DFT results

Crystal  Space group  System  Theory  Remark  Result
wet-chemical cleavage of Si(OSiH3)2(SiH3)-H at the Si-H bond by OH⁻ together with N(CH3)4⁺ in aqueous medium, as a model of native oxide on Si  -  3 extra explicit H2O, [preassociated etchant] = 1 M, associative mechanism  ωB97M-V/SMD//B3LYP-D4  this method missed its lab check  free energy of the pre-reaction complex with respect to the isolated reactants at 25 °C 23.1 kJ mol⁻¹; relative Gibbs energy of TS1 (Si-O bond forming and H transfer, 25 °C, separated reactants taken as zero) 32.3 kJ mol⁻¹; ΔG of the first intermediate (adduct) vs. separated reactants at 25 °C -13.9 kJ mol⁻¹; Gibbs energy of the Si–H cleavage transition state (TS2) at 25 °C measured from the reactants at infinite separation 14.4 kJ mol⁻¹; free energy of intermediate 2, with the bond cleaved and a new group on the centre, relative to the isolated reactants at 25 °C 3.5 kJ mol⁻¹; ΔG of the product complex vs. separated reactants (25 °C) -111.8 kJ mol⁻¹
ZnTe  F-43m  B on Zn's site, charge +1, no free-carrier scattering, 1e20 defects/cm³, 300 K, relaxation-time approximation  r²SCAN + T-matrix and Boltzmann transport  this method missed its lab check on dopants that give free carriers; the defect's scattering is probably a little low  frequency at which the cumulative κL reaches 50% of its total 0.91 THz; phonon mean free path at 50% cumulative thermal conductivity 440 nm
θ-CuAl2 symmetric tilt grain boundary (112)[1-10] with substitutional Mg on Cu sites  -  segregant areal density 1.21 nm^-2  GGA-PBEsol  not checked against measurements; may include another fault beside the boundary; a lower structure may exist  E_seg (best site, relative to the matching site in bulk CuAl2, negative if bound) -0.94 eV
zero-bias MIM junction of FE Hf0.5Zr0.5O2(001) (Pca2_1) with Mo(110) on both sides  -  8 cation planes thick, ordered alloy, bcc Mo strained to fit the film, abrupt single-domain model, polarization counted from cubic fluorite, with Ru in place of the metal of the electrode's first plane at its top interface, polarized away from the top interface, planes counted from the interface that the polarization points away from  r²SCAN+rVV10  not checked against measurements  layer-averaged cation Bader charge (cation layer 1) 2.54 e; layer-averaged cation Bader charge (cation layer 2) 2.67 e; layer-averaged cation Bader charge (cation layer 3) 2.67 e; layer-averaged cation Bader charge (cation layer 4) 2.67 e; layer-averaged cation Bader charge (cation layer 5) 2.67 e; layer-averaged cation Bader charge (cation layer 6) 2.67 e
elementary step CHCHCHCHCHCH* + O* → CHCHCHCCHCH* + OH* on Rh(100)  -  -  optB88-vdW//rev-vdW-DF2  the same calculation in rev-vdW-DF2 missed its lab check  transition-state energy relative to the separately adsorbed reactants 1.67 eV
SnCl + CH3Cl abstraction channel of the gas-phase SnCl2 + CH3 reaction  -  -  ωB97M-V//ωB97X-D3(BJ)  -  enthalpy change from reactants to products at 298 K 41.1 kJ mol⁻¹; molar Gibbs energy change on reaction at 100 °C and a pressure of 1 bar 45.9 kJ mol⁻¹; molar Gibbs energy change on reaction at 200 °C and a pressure of 1 bar 47.5 kJ mol⁻¹; molar Gibbs energy change on reaction at 300 °C and a pressure of 1 bar 49.4 kJ mol⁻¹; molar Gibbs energy change on reaction at 400 °C and a pressure of 1 bar 51.5 kJ mol⁻¹
beta-Ga2O3  C2/m  Ca on Ga's site next to Ti on Ga's site, charge +1, spin 1/2, on the Ga site with 6 O at a mean 2.00 Å and the Ga site with 6 O at a mean 2.00 Å, about C1 symmetry, nucleus: Ga with 6 O at 1.94 to 2.08 Å, 4.39 Å from the atom with the most spin  r²SCAN on HSE06 geometries  the isotropic part lacks core polarization; in a test radical the isotropic part was over 25% off the all-electron value  ⁶⁹Ga isotropic hyperfine coupling -14.6 MHz; Ga-69 dipolar hyperfine constant A_dip (A∥ = A_iso + 2A_dip) 0.82 MHz
vitreous Hf2Si2O5N2  -  reaction Si-N + HCl → Si-Cl + H-N of one molecule with one Si-N bond, one representative 1.72 Å bond, attacked Si coordinated by 2 O and 2 N, leaving N by 3 Si at 109° and 128° to that bond  r²SCAN on r²SCAN+rVV10 geometries  not checked against measurements; a learned potential made the glass; other bonds change too; the search is unsure in glasses with a metal  E(pre-reaction complex) − E(empty glass) − E(free molecule) 2.26 eV
the reaction Ti(N(CH3)2)2Cl2* → Ti(N(CH3)2)Cl2* + N(CH3)2* on Si/Ti-terminated C54-TiSi2(131) (axes a < b < c)  -  -  rev-vdW-DF2  it probably has a faster way to split  Ti–N distance in the transition state, breaking bond 2.80 Å; ν_imag of the transition state (magnitude, slab frozen) 171 cm⁻¹; net Bader charge on the adsorbate in the activated complex -0.89 e; change in forward activation energy on including zero-point energy -0.01 eV
otherwise H-terminated Si(110)  -  band of the Ge-Si stretch of SiH3 bonded to Ge (one mode per cell) at the reacting site before the step SiH3* → SiH* + H2(g) (at two bonded surface atoms (Ge-SiH3 and Ge-H)), computational cell 1.3 nm² in area  r²SCAN+rVV10  -  mean length of the bonds involved in the stretch 2.391 Å; k∥ (Cartesian, interatomic, along the bond) 8.0 eV/Å²
the reaction CH3CHCH2* → CH2CHCH2* + H* on Al/Co-terminated CoAl(110) precovered with 6.6 AlCl per nm²  -  0.91 nm² cell  rev-vdW-DF2  this method missed its lab check on clean surfaces' barriers; the layer rearranges into a higher form than its reference, and a lower one may exist  activation barrier relative to the adsorbed reactant 1.39 eV; ETS relative to the gas-phase reactant 0.89 eV; change in transition-state energy from the clean surface, with both energies relative to the gas 1.76 eV
amorphous In-Ga-Zn oxide (In:Ga:Zn = 1:3:6)  -  Zn atom (bonded to 4 O; 2.84 Å from the defect) at interstitial H (charge -1; as H on metal; nearest metals Zn at 1.6 Å, Zn at 1.7 Å, Zn at 2.8 Å, Zn at 2.8 Å and Ga at 2.9 Å)  HSE06 on r²SCAN geometries  such values missed their lab check; a learned potential made the glass; usually not the lowest form at this charge; includes a lasting rearrangement of the glass  C_Q (e²qQ/h) of ⁶⁷Zn 13.6 MHz
La2O3(0001) (hexagonal, hydroxylated, 10.0 OH/nm²)  -  O atom (bonded to H and C, and to La of the surface; donating an H bond to O) of intact adsorbed hexafluoroacetylacetone (enol), θ = 0.83 nm⁻²  r²SCAN+rVV10  one of several forms of this termination; the surface is metastable, as it has a lower form; a bond of the surface opens  length of the O–H bond 1.00 Å; length of the O–C bond 1.43 Å; adsorbate–substrate bond distance d(O–La) 2.83 Å; hydrogen-bond distance from the donated H to the O acceptor 1.66 Å; z coordinate relative to the highest non-hydrogen atom of the slab without adsorbate 1.0 Å
Ta(N(CH3)2)5 + H2O2 → Ta(N(CH3)2)4(OOH) + HN(CH3)2 (gas phase)  -  -  transition-state theory with Eckart tunneling on PBE0-D3(BJ)//ωB97X-D3(BJ)  the same calculation in ωB97M-V missed its lab check on rates; part of the path wasn't followed, so the barrier may be higher; overstated, as the saddle lies below the reactants  log₁₀[k∞(100 °C)/(cm³ molec⁻¹ s⁻¹)] -10.9; log₁₀[k∞(200 °C)/(cm³ molec⁻¹ s⁻¹)] -11.8; log₁₀[k∞(300 °C)/(cm³ molec⁻¹ s⁻¹)] -12.4; log₁₀[k∞(400 °C)/(cm³ molec⁻¹ s⁻¹)] -12.8
γ-InSe (R3m) with As on 3.12% of the Se sites (5.3×10²⁰ cm⁻³)  -  bulk layered crystal, periodic array of neutral dopants, site beside 3 In (in its layer's lower half, along z), at the undoped r2SCAN+rVV10 lattice, site symmetry 3m, no spin-orbit coupling  r²SCAN on r²SCAN+rVV10 geometries  not checked against measurements; another form is close in energy, and other methods may prefer it  band velocity renormalization v/v_undoped at the Fermi surface (corrected for Brillouin-zone folding) 0.98; fraction of spectral weight remaining in the unfolded band at the Fermi surface (FS) 70 %; As band character at EF 13 %; projected weight of the undoped band on the atom to be replaced, at the Fermi surface 2.2 %
amorphous In-Ga-Zn oxide (In:Ga:Zn = 1:2:1)  -  O atom (neighbours Ga at 1.94 Å (which has 5 O), Ga at 1.98 Å (5 O), Zn at 1.99 Å (4 O), Zn at 2.48 Å (4 O); 2.53 Å from the defect) at an O vacancy (charge 0; the missing O was bonded to 1 In and 2 Zn; nearest metals Zn at 1.6 Å, In at 1.6 Å, Zn at 1.9 Å, Ga at 3.4 Å and Ga at 3.6 Å), 1 eV broadening, energy scale calibrated to ZnO's measured peak  r²SCAN with a full core hole  not checked against measurements; a learned potential made the glass  O K-edge σ_abs at peak 1 of 4 1.04 Mb; O K-edge XAS intensity at the top of peak 2 of 4 (as a cross section) 1.09 Mb; O K-edge absorption cross section at the 3rd of 4 peaks 0.55 Mb; O K-edge XAS peak cross-section (peak 4 of 4) 0.50 Mb
added W atom in a-Zr2Al2O7  -  defect charge +4, energetically preferred site of each cell, arithmetic mean over cells  r²SCAN  a learned potential made the glass  q_Bader(W) 2.47 e; total spin moment of the cell 1 Bohr magnetons
amorphous In-Ga-Zn oxide (In:Ga:Zn = 2:1:1)  -  O atom (neighbours Ga at 1.86 Å (which has 4 O), Ga at 1.95 Å (5 O), Ga at 1.97 Å (4 O)), defect-free, quenched sample 7, 1 eV broadening, energy scale calibrated to ZnO's measured peak  r²SCAN with a full core hole  such values missed their lab check; a learned potential made the glass  oxygen K-edge photoabsorption onset (defined by σ reaching 0.25 Mb) 532.62 eV; spectral centroid Ec of the oxygen K-edge absorption in the range 528 to 548 eV 538.68 eV; oxygen K-shell absorption peak energy Ep (only peak) 534.7 eV
θ-Al2O3  C2/m, No. 12  H_i-N_O associate, charge +1, spin 1/2, on the O site with 3 Al at a mean 1.79 Å, about C1 symmetry, nucleus: O with 3 Al at 1.75 to 1.87 Å, 2.9 Å from the atom with the most spin  HSE  this charge is never the stable one  isotropic hyperfine parameter a for ¹⁷O -3.75 MHz; axial component of the ¹⁷O hyperfine tensor, (A∥ − A_iso)/2 -3.75 MHz; eQV_zz/h at the ¹⁷O nucleus 3.69 MHz; EFG asymmetry parameter η 0.33; spin-up minus spin-down electron count in the atom's Voronoi cell 0.021 electrons; l = 0 projected spin population in the atom's PAW sphere 0.001 electrons
MgO  Fm-3m  Tc on Mg's site, net spin 2 μB at charge +3 and 3 μB at charge +2  HISS  such barriers missed their lab check, and real ones can be far lower  classical hole capture barrier at charge +2 from the configuration coordinate diagram 0.14 eV; Marcus activation energy for hole capture by the defect in charge state +2 0.14 eV
pristine monoclinic WO3(001)  -  etch step SF4(g) → F (on 1 W) + SF3 (on 1 O) (SF4 breaking its S-F bond), periodic surface cell, 1.08 nm² in area  HSE06-D3(BJ)//r²SCAN+rVV10  not checked against measurements; a higher saddle may lie on the way  activation energy Ea, referenced to the adsorbed state 1.60 eV; ETS − E_separated reactants 0.93 eV; reverse activation energy 0.88 eV; Ea,overall (largest rise from any state to a later one) 1.60 eV
C on Si's site near the interface of SiO2 on 4H-SiC(11-20)  -  0.9 Å into the 4H-SiC from interface 1, at a site bonded to 3 C + 1 O  r²SCAN  one site in one model; one charge is only metastable; the same calculation in HSE06 missed its lab check  (+1/0) charge transition level above the VBM of 4H-SiC -0.50 eV; (-1/-2) charge transition level above the VBM of 4H-SiC 3.04 eV
gaseous MnCp(C2Me2)(CO)⁻  -  quartet, anion of: (2-butyne)(carbonyl)(cyclopentadienyl)manganese  ωB97X-D3(BJ)  a ground state's spin is unsure  Hirshfeld spin population on the 2-butyne ligand -0.1; carbonyl ligand Hirshfeld spin population -0.27
amorphous SiO2 with a surface OH density of 4.1 nm⁻²  -  band of the N-C stretch of CH3 bonded to N (mixed with the N-C stretch of CH2 bonded to C and N; the higher in wavenumber of 2 such; one mode per cell) at the reacting site before the step O-H* + O-Hf(NEtMe)3* → (O)2Hf(NEtMe)2* + HNEtMe (earlier: Hf(NEtMe)4 binds at O-H and loses NEtMe as HNEtMe), computational cell 1.5 nm² in area  GGA-PBEsol  not checked against measurements; one small patch, and a learned potential made the glass; rough, from few k-points  in-plane IR intensity per cell (x + y) 56 km/mol
interstitial H in amorphous In-Mg oxide (In:Mg = 5:1)  -  Fermi level at the conduction band minimum, against ½H2  r²SCAN  a learned potential made the glass; not checked against measurements; some of its traps are shallow in r2SCAN, and may ionise in a larger cell  formation energy standard deviation among defect sites, charge -1 0.35 eV
diamond (C)  -  point defect Na_C, charge -2, spin 1/2, about C3v symmetry, nucleus: C with 3 C at 1.46 Å and 1 Na at 1.91 Å, 3.15 Å from the atom with the most spin, mean of 3 alike  PBEsol on HSE06 geometries  not a gapped ground state in this method  carbon-13 contact hyperfine coupling 15.0 MHz; ¹³C anisotropic hyperfine parameter b (A∥ = a + 2b) 14.6 MHz; spin-up minus spin-down electron count in the atom's Voronoi cell 0.120 electrons
monoclinic HfO2  P21/c  C on O's site next to a vacancy of O, on the O site with 4 Hf neighbours at a mean 2.20 Å and the O site with 3 Hf neighbours at a mean 2.08 Å, net spin 0 μB at charge +2 and 1 μB at charge +1, in a metastable form at charge +2  DD-r²SCAN  one charge is never the lowest (negative U); a lower electronic state was found; the carrier changes its orbital on the way; one vibration describes it poorly; from an extrapolated curve; such barriers missed their lab check, and real ones can be far lower  classical electron-capture energy barrier from the crossing of the configuration-coordinate curves, initial charge +2 0.04 eV
amorphous Si4O5N2  -  reaction Si-N + H2 → Si-H + H-N of one molecule with one Si-N bond, at one 1.84 Å bond picked for a low transition state and for a low product, with the attacked Si bonded to 3 O and 1 N, and the leaving N to 3 Si at angles of 110° and 142° to the bond, before the molecule comes  r²SCAN+rVV10  a learned potential made the glass  atoms-in-molecules (AIM) charge on the Si undergoing attack 3.19 e; leaving N Bader charge -2.26 e
RuSi  Pm-3m, No. 221  point defect Ge_Si, chemical-potential range limited by precipitation of the pure elements or by vacancies forming spontaneously, without other compounds as competing phases  PBEsol on r²SCAN geometries  not checked against measurements  defect formation energy of dissolved Ge, Ru-rich chemical potentials, bulk Ge reference 0.02 eV; defect formation energy of dissolved Ge, Si-rich chemical potentials, bulk Ge reference 0.94 eV
wurtzite GaN with Ca on 16.7% of the cation sites and Zr on 16.7% of the cation sites  -  (0001) film at -2% biaxial strain, one quasi-random Ga32Ca8Zr8N48 cell  r²SCAN  not checked against measurements  a lattice parameter 3.296 Å; c lattice parameter 5.412 Å
interstitial H in the Al2O3/Ge(001) interface region  -  2.2 Å into the amorphous Al2O3 from interface 2, the lower (001) face of Ge against Al2O3, bonded to 1 O at charge +1, bonded to 1 O at charge -1  HISS  one site in one model; a metastable level in HSE06; the H stays a proton, with its electrons on the stack's own atoms; the same calculation in HSE06 missed its lab check  energy of the 0/-1 charge transition level above the valence-band maximum of germanium 0.39 eV
the reaction Ir(MeCp)(cod)* → Ir(cyclo[CCH2CH2CHCHCH2CH2CH])(MeCp)* + H* on Ir(111) precovered with 5.6 CO per nm²  -  1.61 nm² cell, cod: 1,5-cyclooctadiene  rev-vdW-DF2  this method missed its lab check on clean surfaces' barriers; any barrier to entering the layer is left out  ETS relative to the gas-phase reactant -0.46 eV